DFT results

| compound | space group | system | method | work function Φ [eV] |
|---|---|---|---|---|
| YHfN2 | R-3m | (11-20) surface, 9.8 Å film | DFT-HSE06 | 2.8 |